Relaxed structures from a DFT study of these cases:
- an N vacancy with added 2 F near the interface of Si3N4 on the polar faces of GaN
- an N vacancy near the interface of Si3N4 on the polar faces of GaN

They can include metastable forms and reference structures, such as a clean host or a free molecule. Learned potentials proposed many of the starting structures, and made any amorphous part.

A periodic cell (F2Ga75H21N145Si50, charge +2, net moment 1 μB), relaxed in HSE06:
293
Lattice="11.4786 0 0 -0.4415 11.4701 0 -0.2932 -0.2245 23.9293" pbc="T T T"
H 7.314 10.4 0.029
N 0.035 6.605 0.531
N 6.63 2.067 0.657
N 0.743 3.497 0.741
N 9.16 4.433 0.655
N 6.188 5.063 0.812
N 3.066 5.788 0.839
N 4.262 11.051 0.784
N 1.666 0.497 0.885
N 4.015 2.707 0.91
N 8.317 7.44 0.922
N 5.243 8.111 0.905
N 2.123 8.868 0.854
N 10.504 9.694 0.851
N 7.372 10.474 1.031
N 9.954 1.312 1.121
Ga 8.549 2.605 1.259
Ga 2.634 4.052 1.328
Ga 10.959 4.864 1.415
Ga 4.745 6.309 1.425
Ga 1.778 7.023 1.377
Ga 10.154 7.874 1.366
Ga 0.823 10.229 1.421
Ga 6.432 0.275 1.479
Ga 3.363 0.933 1.478
Ga 0.373 1.687 1.491
Ga 7.888 5.664 1.491
Ga 3.87 9.326 1.535
Ga 9.17 10.93 1.527
Ga 6.968 8.662 1.567
Ga 5.662 3.409 1.728
N 8.676 2.542 3.27
N 2.559 3.995 3.323
N 10.953 4.82 3.32
N 1.682 7.088 3.349
N 10.108 7.857 3.321
N 6.504 0.239 3.404
N 3.455 0.96 3.429
N 0.336 1.757 3.427
N 7.877 5.593 3.398
N 4.804 6.33 3.389
N 3.888 9.376 3.438
N 0.799 10.141 3.386
N 9.181 10.917 3.444
N 6.979 8.636 3.468
N 5.654 3.316 3.564
Ga 1.67 0.454 4.044
Ga 10.043 1.262 4.021
Ga 0.812 3.53 4.018
Ga 9.188 4.291 4.002
Ga 3.01 5.793 3.972
Ga -0.062 6.599 4.023
Ga 8.351 7.379 4.043
Ga 2.099 8.863 4.045
Ga 10.533 9.643 4.042
Ga 6.978 1.998 4.083
Ga 3.844 2.746 4.074
Ga 6.114 5.117 4.113
Ga 5.208 8.098 4.081
Ga 7.405 10.434 4.074
Ga 4.311 11.17 4.09
N 9.202 4.281 5.94
N 3.012 5.801 5.936
N 1.676 0.46 5.995
N 10.066 1.243 5.973
N 6.988 1.987 6.003
N 3.878 2.751 6.005
N 0.805 3.524 5.96
N 6.112 5.061 6.019
N -0.08 6.583 5.96
N 8.335 7.362 5.972
N 5.214 8.102 6.004
N 2.115 8.876 5.982
N 10.523 9.651 5.978
N 7.421 10.422 6
N 4.327 11.168 6.018
Ga 0.365 1.742 6.637
Ga 8.751 2.506 6.629
Ga 5.65 3.262 6.626
Ga 2.562 4.035 6.632
Ga 10.972 4.793 6.605
Ga 7.887 5.572 6.598
Ga 4.76 6.315 6.629
Ga 1.702 7.081 6.598
Ga 10.098 7.88 6.628
Ga 6.987 8.626 6.61
Ga 3.879 9.375 6.63
Ga 9.199 10.92 6.629
Ga 6.533 0.206 6.658
Ga 3.431 0.971 6.657
Ga 0.802 10.153 6.657
N 10.987 4.789 8.547
N 7.879 5.57 8.519
N 1.711 7.082 8.533
N 6.99 8.624 8.539
N 6.534 0.191 8.595
N 3.44 0.968 8.599
N 0.382 1.73 8.603
N 8.75 2.501 8.563
N 5.655 3.241 8.562
N 2.57 4.02 8.575
N 4.776 6.292 8.562
N 10.105 7.902 8.565
N 3.886 9.357 8.56
N 0.814 10.149 8.613
N 9.206 10.91 8.58
Ga 9.202 4.305 9.142
Ga -0.057 6.598 9.147
Ga 8.331 7.356 9.14
Ga 10.082 1.226 9.205
Ga 6.981 1.98 9.204
Ga 3.889 2.752 9.237
Ga 6.123 5.021 9.167
Ga 3.005 5.8 9.213
Ga 5.227 8.083 9.157
Ga 2.13 8.851 9.226
Ga 7.439 10.394 9.204
Ga 4.305 11.136 9.201
Ga 1.701 0.445 9.299
Ga 0.826 3.513 9.253
Ga 10.54 9.679 9.294
N 8.345 7.373 11.048
N 10.063 1.236 11.138
N 9.199 4.338 11.056
N 6.144 4.976 11.109
N -0.059 6.626 11.061
N 5.248 8.039 11.086
N 4.273 11.081 11.13
N 6.986 1.951 11.16
N 3.896 2.75 11.184
N 0.829 3.522 11.244
N 3.006 5.794 11.151
N 2.149 8.817 11.172
N 7.43 10.385 11.161
N 1.721 0.426 11.28
N 10.555 9.736 11.319
Ga 10.96 4.859 11.649
Ga 6.477 0.144 11.714
Ga 8.768 2.558 11.679
Ga 7.87 5.616 11.715
Ga 4.799 6.241 11.701
Ga 10.095 7.891 11.73
Ga 6.999 8.581 11.709
Ga 5.669 3.212 11.776
Ga 1.676 7.041 11.811
Ga 3.929 9.268 11.754
Ga 3.497 0.958 11.872
Ga 0.348 1.707 11.85
Ga 2.607 4.046 11.925
Ga 9.127 10.992 11.861
Ga 0.937 10.092 11.986
H 0.191 1.518 13.395
N 6.109 -0.028 13.544
H 3.815 1.13 13.462
N 8.918 2.943 13.525
N 10.797 5.176 13.581
N 8.087 5.761 13.629
N 5.034 6.072 13.59
N 10.006 7.797 13.625
N 6.992 8.266 13.598
N 1.409 7.102 13.735
N 4.077 8.639 13.738
N 2.974 4.258 13.799
N 9.019 -0.025 13.909
N 5.594 3.111 13.868
N 1.641 9.786 13.911
H -0.007 4.519 13.991
H 6.567 3.356 14.082
Si 9.149 4.553 14.062
Si 8.409 7.397 14.134
H 4.278 9.575 14.117
Si -0.212 6.811 14.244
Si 5.507 7.577 14.18
Si 4.579 4.625 14.345
H 0.489 2.669 14.408
H 9.332 10.956 14.439
Si 2.408 8.299 14.461
Si 5.605 1.311 14.551
Si 6.963 11.151 14.609
Si 8.831 1.694 14.664
N 0.592 3.376 15.14
Si 0.984 10.584 15.186
N 7.264 1.347 15.271
Si 2.209 3.892 15.265
N 1.598 0.793 15.45
N 10.746 10.619 15.534
N 9.21 4.292 15.73
N 10.134 1.815 15.804
N 8.475 7.834 15.841
N 4.673 0.447 15.892
N 3.4 2.738 15.862
N 5.692 7.615 15.893
N 6.596 10.148 15.922
N -0.371 6.758 15.994
Si -0.049 0.789 16.107
Si 10.634 3.433 16.118
N 4.738 4.827 16.078
N 2.813 8.01 16.166
Si 3.066 1.169 16.269
H 9.077 5.095 16.328
N 1.978 5.222 16.412
Si 7.035 8.552 16.408
N 1.324 10.033 16.848
Si 9.824 7.56 16.853
Si 4.386 7.909 16.893
Si 5.265 10.841 16.888
H 6.417 1.993 17.041
Si 4.588 3.338 16.963
Si 0.513 5.728 17.124
Si 3.479 5.378 17.188
Si -0.342 10.183 17.166
N 4.247 9.557 17.521
N 11.079 4.201 17.562
Si 2.517 9.145 17.566
N 5.728 2.345 17.713
N -0.124 0.318 17.818
H 6.786 6.075 17.831
N 2.669 1.338 17.941
N 10.35 8.904 17.857
N 9.404 6.428 18.061
N 4.071 6.682 18.104
N 7.051 8.715 18.127
N 6.813 0.087 18.151
H 8.649 2.243 18.19
N 3.58 4.001 18.209
H 2.151 0.573 18.338
N 0.606 6.708 18.58
N 9.479 2.217 18.775
Si 7.923 6.027 18.762
Si 7.331 10.312 18.81
Si 2.795 2.725 18.937
Si 9.995 3.892 18.92
Si 10.225 0.702 19.028
Si 5.924 1.261 19.135
N 8.33 4.455 19.292
Si 10.563 6.483 19.347
N 2.098 8.839 19.32
N 8.951 10.655 19.308
Si 10.117 9.302 19.537
Si 6.476 8.098 19.694
Si 4.265 6.25 19.814
N 1.385 3.042 19.934
Si 1.6 7.249 19.912
N 4.971 -0.05 19.982
N 10.897 4.912 20.025
N 3.831 2.32 20.222
N 5.414 4.893 20.226
N 7.506 6.865 20.237
N 2.545 5.831 20.266
N 9.916 7.783 20.268
N 4.876 7.901 20.269
N 6.621 9.734 20.276
N 6.452 2.467 20.364
Si 7.111 4.077 20.397
N -0.035 9.916 20.521
N 2.154 0.339 20.586
N 10.868 1.074 20.61
Si 1.106 4.652 20.552
Si 1.709 10.056 20.56
Si 0.988 1.551 20.66
Si 4.962 3.34 20.828
Si 4.773 9.722 20.768
Si 3.805 0.764 20.892
H -0.43 10.656 21.091
Si 8.717 7.389 21.43
N 0.698 7.31 21.536
H 0.113 8.145 21.485
H 7.502 0.912 21.75
N 3.122 9.892 21.663
Si 7.238 10.05 21.871
N 8.298 0.305 21.96
Si 9.782 1.195 21.969
N 7.404 4.373 22.128
N 0.729 4.703 22.282
N 9.579 6.021 22.334
N 8.236 8.76 22.292
F 1.09 2.066 22.359
N 5.533 10.038 22.393
N 4.273 0.88 22.542
N 9.975 2.914 22.482
N 4.859 3.541 22.527
Si -0.147 6.192 22.641
H 5.509 6.172 22.592
Si 8.948 4.419 22.806
F 10.675 0.312 22.974
Si 0.114 3.318 23.007
Si 5.915 4.809 22.972
Si 4.071 10.708 22.968
Si 4.795 2.155 23.499
H 7.978 7.373 23.84
H 4.982 7.951 23.817
H 1.893 8.65 23.765
H 10.106 9.514 23.766

A periodic cell (F2Ga75H21N145Si50, charge +2, net moment 1 μB), relaxed in HSE06:
293
Lattice="11.4786 0 0 -0.4415 11.4701 0 -0.2932 -0.2245 23.9293" pbc="T T T"
H 7.226 10.48 0.057
N 0.028 6.606 0.536
N 6.611 2.073 0.683
N 0.737 3.494 0.75
N 9.144 4.439 0.693
N 9.866 1.317 0.781
N 6.17 5.064 0.815
N 3.048 5.788 0.844
N 4.235 11.052 0.796
N 1.625 0.504 0.892
N 3.994 2.706 0.901
N 8.294 7.443 0.927
N 5.22 8.113 0.912
N 2.101 8.872 0.859
N 10.473 9.708 0.853
N 7.329 10.486 1.058
Ga 8.538 2.609 1.343
Ga 2.616 4.05 1.331
Ga 10.95 4.869 1.421
Ga 4.727 6.311 1.424
Ga 1.764 7.027 1.386
Ga 10.129 7.885 1.364
Ga 0.796 10.231 1.419
Ga 6.392 0.29 1.508
Ga 3.328 0.941 1.475
Ga 0.309 1.688 1.465
Ga 7.866 5.673 1.502
Ga 3.847 9.327 1.546
Ga 9.134 10.971 1.501
Ga 6.947 8.667 1.569
Ga 5.634 3.417 1.734
N 8.654 2.549 3.299
N 2.538 3.998 3.327
N 10.934 4.828 3.326
N 10.088 7.867 3.321
N 6.475 0.252 3.426
N 3.427 0.967 3.426
N 0.285 1.762 3.395
N 7.855 5.601 3.408
N 4.785 6.336 3.391
N 1.665 7.093 3.354
N 3.867 9.381 3.447
N 0.777 10.146 3.384
N 9.159 10.947 3.414
N 6.961 8.645 3.472
N 5.629 3.324 3.57
Ga 1.637 0.464 4.029
Ga 10.015 1.272 4.036
Ga 0.787 3.531 4.01
Ga 9.169 4.305 4.014
Ga 2.992 5.797 3.975
Ga -0.081 6.608 4.025
Ga 8.331 7.388 4.046
Ga 2.077 8.87 4.049
Ga 10.507 9.658 4.029
Ga 6.95 2.01 4.101
Ga 3.822 2.75 4.079
Ga 6.092 5.124 4.119
Ga 5.19 8.104 4.085
Ga 7.387 10.445 4.069
Ga 4.281 11.176 4.097
N 9.187 4.287 5.948
N 2.997 5.804 5.938
N 1.655 0.468 5.984
N 10.049 1.248 5.979
N 6.97 1.993 6.014
N 3.862 2.754 6.008
N 0.788 3.525 5.954
N 6.096 5.065 6.024
N -0.095 6.588 5.961
N 8.32 7.367 5.973
N 5.198 8.106 6.006
N 2.098 8.881 5.984
N 10.502 9.659 5.968
N 7.407 10.429 5.995
N 4.308 11.172 6.023
Ga 0.35 1.747 6.64
Ga 8.735 2.513 6.636
Ga 5.631 3.268 6.633
Ga 2.545 4.038 6.631
Ga 10.959 4.798 6.605
Ga 7.872 5.579 6.602
Ga 4.745 6.32 6.633
Ga 1.687 7.085 6.599
Ga 10.083 7.887 6.626
Ga 6.973 8.632 6.609
Ga 3.863 9.378 6.632
Ga 9.183 10.923 6.632
Ga 6.517 0.209 6.659
Ga 3.411 0.975 6.657
Ga 0.783 10.159 6.651
N 10.978 4.791 8.546
N 7.869 5.572 8.522
N 1.702 7.083 8.533
N 6.981 8.626 8.538
N 6.523 0.192 8.595
N 3.428 0.968 8.598
N 0.372 1.732 8.603
N 8.74 2.504 8.566
N 5.643 3.243 8.566
N 2.559 4.021 8.574
N 4.767 6.294 8.565
N 10.096 7.904 8.563
N 3.878 9.357 8.56
N 0.803 10.151 8.608
N 9.196 10.912 8.581
Ga 9.194 4.309 9.143
Ga -0.066 6.6 9.146
Ga 8.323 7.359 9.141
Ga 10.072 1.228 9.205
Ga 6.97 1.98 9.204
Ga 3.878 2.752 9.238
Ga 6.114 5.023 9.171
Ga 2.997 5.801 9.215
Ga 5.219 8.085 9.159
Ga 2.121 8.852 9.221
Ga 7.428 10.395 9.205
Ga 4.295 11.137 9.202
Ga 1.69 0.446 9.3
Ga 0.818 3.515 9.255
Ga 10.531 9.68 9.294
N 8.343 7.37 11.049
N 10.059 1.236 11.136
N 9.196 4.338 11.054
N 6.141 4.974 11.112
N -0.062 6.625 11.061
N 5.247 8.037 11.086
N 4.268 11.079 11.13
N 6.981 1.948 11.158
N 3.891 2.747 11.184
N 0.828 3.522 11.245
N 3.005 5.793 11.152
N 2.149 8.812 11.165
N 7.426 10.383 11.16
N 1.715 0.424 11.279
N 10.552 9.735 11.317
Ga 10.957 4.858 11.649
Ga 6.473 0.141 11.714
Ga 8.761 2.559 11.674
Ga 7.868 5.614 11.719
Ga 4.798 6.241 11.706
Ga 10.092 7.889 11.731
Ga 6.998 8.58 11.711
Ga 0.343 1.707 11.848
Ga 5.665 3.208 11.775
Ga 1.674 7.039 11.807
Ga 3.928 9.265 11.755
Ga 3.492 0.955 11.875
Ga 2.608 4.045 11.928
Ga 9.122 10.992 11.86
Ga 0.938 10.086 11.98
H 0.184 1.527 13.394
N 6.112 -0.034 13.547
H 3.809 1.125 13.46
N 8.903 2.946 13.517
N 10.801 5.17 13.582
N 8.092 5.756 13.632
N 5.047 6.068 13.593
N 10.011 7.79 13.626
N 7.003 8.265 13.599
N 1.417 7.091 13.733
N 4.094 8.626 13.738
N 2.991 4.252 13.8
N 9.021 -0.028 13.896
N 5.606 3.104 13.865
N 1.681 9.771 13.888
H 0 4.515 13.99
H 6.582 3.346 14.068
Si 9.153 4.547 14.066
Si 8.415 7.391 14.136
H 4.288 9.565 14.115
Si -0.204 6.806 14.242
Si 5.523 7.572 14.186
Si 4.598 4.618 14.344
H 0.508 2.682 14.401
H 9.342 10.952 14.415
Si 2.428 8.281 14.456
Si 5.619 1.307 14.555
Si 6.971 11.143 14.607
Si 8.835 1.692 14.651
N 0.613 3.376 15.145
Si 1.018 10.569 15.156
N 7.275 1.339 15.271
Si 2.229 3.892 15.268
N 1.629 0.779 15.417
N 10.775 10.599 15.453
N 9.227 4.284 15.734
N 10.156 1.816 15.758
N 8.477 7.813 15.847
N 4.689 0.446 15.896
N 3.421 2.735 15.865
N 5.71 7.612 15.9
N 6.612 10.144 15.926
Si -0.036 0.773 16.032
N -0.358 6.756 15.992
Si 10.653 3.427 16.123
N 4.766 4.819 16.077
N 2.833 7.996 16.164
Si 3.079 1.165 16.26
H 9.089 5.088 16.328
N 2.008 5.225 16.411
Si 7.049 8.551 16.422
Si 9.832 7.551 16.85
N 1.322 10.006 16.826
Si 4.403 7.906 16.897
Si 5.281 10.838 16.891
Si 4.616 3.331 16.962
H 6.443 1.986 17.057
Si 0.542 5.737 17.118
Si -0.353 10.169 17.1
Si 3.508 5.373 17.188
N 4.255 9.557 17.513
N -0.363 4.217 17.555
Si 2.527 9.139 17.554
N -0.142 0.299 17.715
N 5.748 2.337 17.723
N 10.322 8.918 17.823
N 2.658 1.332 17.93
H 6.824 6.066 17.85
N 9.438 6.433 18.084
N 4.099 6.674 18.108
N 7.067 8.725 18.144
N 6.823 0.082 18.16
N 3.609 3.995 18.211
H 2.094 0.584 18.301
H 8.629 2.272 18.382
N 0.644 6.739 18.566
N 9.569 2.249 18.758
Si 7.962 6.011 18.78
Si 7.345 10.322 18.836
Si 2.828 2.713 18.926
Si 10.05 3.913 18.922
Si 10.272 0.715 18.967
Si 5.938 1.25 19.148
N 8.375 4.446 19.316
N 2.168 8.824 19.328
N 8.964 10.692 19.294
Si 10.613 6.514 19.35
Si 10.121 9.353 19.504
Si 6.527 8.101 19.714
Si 4.305 6.237 19.814
Si 1.643 7.246 19.907
N 5.02 -0.092 20.006
N 1.439 3.042 19.952
N 10.954 4.94 20.02
N 3.9 2.281 20.182
N 5.454 4.88 20.228
N 7.568 6.869 20.245
N 2.578 5.826 20.274
N 9.967 7.837 20.28
N 4.925 7.883 20.277
N 6.678 9.729 20.325
N 6.494 2.449 20.375
Si 7.158 4.052 20.419
N 11.052 0.928 20.472
N 0.001 9.886 20.469
N 2.23 0.313 20.598
Si 1.148 4.651 20.565
Si 1.752 10.039 20.566
Si 1.089 1.537 20.66
Si 5 3.325 20.822
Si 4.797 9.681 20.797
Si 3.867 0.739 20.897
H 11.029 0.045 20.979
N 0.724 7.3 21.543
Si 8.759 7.376 21.453
H 0.123 8.12 21.513
N 3.137 9.845 21.685
H 7.536 0.837 21.881
Si 7.242 9.99 21.958
N 8.271 0.217 22.229
N 7.421 4.36 22.152
N 0.739 4.679 22.287
N 9.608 5.992 22.329
F 1.114 2.051 22.36
N 8.239 8.695 22.355
N 5.525 9.963 22.432
N 4.313 0.857 22.548
N 4.867 3.524 22.521
N 9.974 2.862 22.57
H 5.517 6.16 22.586
Si -0.126 6.172 22.652
F 10.829 0.149 22.802
Si 8.96 4.397 22.846
Si 9.557 1.114 22.959
Si 0.12 3.293 23.009
Si 5.917 4.798 22.974
Si 4.072 10.678 22.984
Si 4.798 2.145 23.508
H 7.956 7.393 23.845
H 4.96 7.962 23.824
H 1.878 8.653 23.77
H 10.097 9.517 23.765

A periodic cell (F2Ga75H21N145Si50, charge +1), relaxed in HSE06:
293
Lattice="11.4786 0 0 -0.4415 11.4701 0 -0.2932 -0.2245 23.9293" pbc="T T T"
H 7.261 10.493 0.026
N 0.041 6.614 0.528
N 9.98 1.303 0.573
N 6.633 2.065 0.642
N 9.166 4.433 0.672
N 0.773 3.524 0.752
N 6.194 5.066 0.806
N 3.077 5.796 0.85
N 2.131 8.871 0.849
N 4.254 11.057 0.79
N 1.662 0.502 0.884
N 4.024 2.712 0.906
N 8.318 7.436 0.923
N 5.253 8.12 0.904
N 10.51 9.68 0.852
N 7.369 10.497 1.027
Ga 8.641 2.551 1.2
Ga 2.643 4.055 1.324
Ga 0.312 1.684 1.39
Ga 10.966 4.871 1.405
Ga 4.759 6.316 1.414
Ga 1.782 7.029 1.368
Ga 10.15 7.876 1.361
Ga 0.823 10.232 1.402
Ga 9.192 11.017 1.397
Ga 6.424 0.291 1.476
Ga 3.356 0.947 1.466
Ga 7.895 5.658 1.484
Ga 6.986 8.68 1.547
Ga 3.876 9.33 1.533
Ga 5.687 3.407 1.713
N 8.693 2.531 3.219
N 2.565 4.004 3.324
N 10.955 4.833 3.314
N 1.683 7.097 3.346
N 10.107 7.866 3.32
N 6.498 0.251 3.401
N 3.453 0.972 3.421
N 0.31 1.766 3.351
N 7.878 5.598 3.396
N 4.81 6.342 3.386
N 3.889 9.383 3.437
N 0.802 10.148 3.373
N 9.188 10.956 3.351
N 6.986 8.65 3.456
N 5.662 3.323 3.553
Ga 1.655 0.473 3.998
Ga 10.042 1.272 3.989
Ga 0.807 3.528 3.98
Ga 9.188 4.286 3.972
Ga 3.013 5.803 3.96
Ga -0.062 6.609 4.014
Ga 8.351 7.385 4.029
Ga 2.097 8.873 4.034
Ga 10.521 9.669 3.994
Ga 7.424 10.454 4.028
Ga 6.994 2.009 4.056
Ga 3.852 2.754 4.061
Ga 6.116 5.124 4.102
Ga 5.216 8.111 4.07
Ga 4.307 11.18 4.079
N 10.066 1.251 5.949
N 0.803 3.528 5.936
N 9.2 4.285 5.921
N 3.012 5.812 5.931
N 10.514 9.665 5.946
N 1.67 0.474 5.965
N 6.992 1.997 5.984
N 3.881 2.76 5.996
N 6.111 5.069 6.012
N -0.08 6.592 5.955
N 8.333 7.37 5.963
N 5.214 8.113 5.997
N 2.113 8.886 5.975
N 7.427 10.434 5.969
N 4.326 11.177 6.011
Ga 6.537 0.215 6.635
Ga 3.425 0.98 6.637
Ga 0.362 1.751 6.617
Ga 8.753 2.513 6.613
Ga 5.652 3.268 6.612
Ga 2.559 4.043 6.613
Ga 10.97 4.798 6.584
Ga 7.889 5.578 6.583
Ga 4.761 6.325 6.619
Ga 1.701 7.091 6.589
Ga 10.096 7.894 6.607
Ga 6.989 8.64 6.592
Ga 3.877 9.384 6.62
Ga 0.794 10.166 6.629
Ga 9.198 10.931 6.61
N 10.984 4.797 8.533
N 7.878 5.577 8.51
N 1.708 7.092 8.528
N 6.987 8.636 8.528
N 6.534 0.2 8.579
N 3.435 0.975 8.584
N 0.377 1.738 8.588
N 8.749 2.508 8.551
N 5.654 3.248 8.553
N 2.566 4.029 8.562
N 4.774 6.3 8.556
N 10.102 7.912 8.551
N 3.882 9.365 8.553
N 0.807 10.157 8.593
N 9.203 10.919 8.567
Ga 9.201 4.312 9.134
Ga -0.062 6.606 9.135
Ga 8.329 7.366 9.128
Ga 5.224 8.092 9.149
Ga 10.079 1.234 9.196
Ga 6.98 1.988 9.195
Ga 3.885 2.759 9.224
Ga 0.823 3.521 9.241
Ga 6.121 5.029 9.16
Ga 3.002 5.808 9.206
Ga 2.124 8.863 9.218
Ga 7.436 10.404 9.197
Ga 4.304 11.146 9.189
Ga 1.695 0.451 9.284
Ga 10.537 9.688 9.284
N 8.34 7.38 11.038
N 10.059 1.243 11.131
N 9.196 4.343 11.05
N 6.139 4.983 11.106
N 3 5.803 11.147
N -0.065 6.634 11.052
N 5.242 8.046 11.081
N 4.271 11.09 11.121
N 6.984 1.959 11.155
N 3.891 2.757 11.174
N 0.825 3.529 11.235
N 2.142 8.829 11.17
N 7.425 10.394 11.159
N 1.713 0.43 11.262
N 10.549 9.743 11.313
Ga 10.957 4.867 11.646
Ga 6.471 0.154 11.716
Ga 8.766 2.565 11.682
Ga 7.867 5.623 11.712
Ga 4.794 6.248 11.703
Ga 10.088 7.897 11.727
Ga 6.994 8.587 11.706
Ga 0.346 1.713 11.843
Ga 5.663 3.216 11.773
Ga 1.67 7.052 11.808
Ga 3.924 9.277 11.75
Ga 3.486 0.963 11.865
Ga 2.603 4.053 11.923
Ga 9.122 11 11.862
Ga 0.928 10.102 11.994
H 3.761 1.118 13.45
H 0.202 1.516 13.386
N 8.922 2.946 13.53
N 6.107 -0.008 13.55
N 10.794 5.185 13.576
N 8.083 5.765 13.625
N 5.024 6.079 13.594
N 9.995 7.803 13.623
N 6.982 8.268 13.593
N 1.399 7.116 13.73
N 4.062 8.654 13.737
N 2.969 4.259 13.799
N 9.02 -0.017 13.918
N 5.588 3.114 13.868
N 1.603 9.801 13.932
H -0.012 4.526 13.992
H 6.561 3.361 14.08
Si 9.149 4.56 14.064
Si 8.399 7.403 14.138
H 4.267 9.588 14.121
Si -0.219 6.821 14.247
Si 5.496 7.587 14.184
H 0.481 2.66 14.423
Si 4.571 4.628 14.351
Si 2.391 8.316 14.469
H 9.328 10.965 14.458
Si 5.612 1.321 14.575
Si 6.962 11.16 14.618
Si 8.836 1.702 14.679
N 0.58 3.388 15.134
Si 0.942 10.59 15.22
N 7.268 1.356 15.284
Si 2.199 3.894 15.267
N 1.565 0.797 15.492
N 10.711 10.63 15.594
N 9.212 4.304 15.73
N 10.127 1.826 15.83
N 8.465 7.835 15.845
N 4.669 0.452 15.901
N 3.389 2.733 15.861
N 5.685 7.625 15.895
N 6.591 10.153 15.926
N -0.378 6.766 15.995
Si 10.633 3.444 16.129
N 4.729 4.818 16.084
Si -0.078 0.791 16.192
N 2.803 8.02 16.166
Si 3.049 1.169 16.286
H 9.072 5.101 16.335
N 1.972 5.229 16.407
Si 7.029 8.559 16.424
Si 9.815 7.564 16.864
Si 4.376 7.91 16.896
N 1.302 10.026 16.87
Si 5.264 10.843 16.906
Si 4.572 3.329 16.975
H 6.418 2.002 17.071
Si 0.508 5.735 17.131
Si 3.468 5.372 17.196
Si -0.36 10.189 17.226
N 4.24 9.559 17.521
N 11.082 4.206 17.571
Si 2.509 9.15 17.58
N 5.709 2.337 17.729
H 6.799 6.052 17.814
N -0.149 0.313 17.899
N 10.324 8.898 17.88
N 2.652 1.334 17.954
N 9.405 6.422 18.064
N 4.068 6.678 18.1
N 7.046 8.721 18.14
N 6.808 0.081 18.172
H 8.711 2.206 18.205
N 3.556 3.992 18.213
H 2.082 0.594 18.33
N 0.606 6.72 18.579
N 9.518 2.209 18.82
Si 7.925 6.004 18.759
Si 7.331 10.314 18.851
Si 2.781 2.713 18.961
Si 10.015 3.874 18.952
Si 10.24 0.708 19.2
Si 5.91 1.251 19.159
N 8.345 4.442 19.296
N 2.11 8.84 19.325
Si 10.566 6.483 19.353
N 8.943 10.645 19.369
Si 10.099 9.292 19.564
Si 6.479 8.087 19.707
Si 4.27 6.238 19.815
Si 1.606 7.253 19.915
N 4.964 -0.074 19.996
N 1.395 3.027 19.978
N 10.918 4.917 20.03
N 3.864 2.298 20.202
N 5.423 4.88 20.221
N 7.501 6.84 20.228
N 2.55 5.831 20.26
N 9.906 7.768 20.286
N 4.875 7.884 20.272
N 6.619 9.714 20.309
N 6.465 2.45 20.373
Si 7.14 4.046 20.411
N -0.034 9.911 20.498
N 2.147 0.343 20.608
Si 1.121 4.647 20.563
Si 1.7 10.062 20.563
Si 0.947 1.537 20.727
N 10.842 1.08 20.777
Si 4.978 3.329 20.825
Si 4.764 9.699 20.787
Si 3.798 0.751 20.897
H -0.436 10.646 21.078
Si 8.709 7.336 21.441
N 0.704 7.322 21.534
H 0.123 8.159 21.48
N 3.107 9.878 21.672
H 7.577 0.819 21.907
Si 7.23 9.982 21.925
N 8.328 0.165 22.131
N 7.433 4.351 22.138
N 0.77 4.732 22.289
N 9.595 5.994 22.334
N 8.185 8.659 22.333
F 1.141 2.088 22.418
N 5.507 9.988 22.416
N 4.277 0.871 22.544
Si 9.819 1.008 22.528
N 10.036 2.933 22.522
N 4.87 3.534 22.523
Si -0.137 6.199 22.635
H 5.539 6.16 22.581
F 10.88 -0.206 22.808
Si 8.989 4.383 22.818
Si 0.145 3.352 23.013
Si 5.938 4.796 22.965
Si 4.058 10.696 22.972
Si 4.806 2.146 23.496
H 7.984 7.389 23.84
H 4.99 7.971 23.816
H 1.906 8.654 23.76
H 10.159 9.491 23.765
